r2SCAN, contact part run on Rb4FeCrO8 [Pmn21] finished: contact hyperfine field at Fe = 7.0 T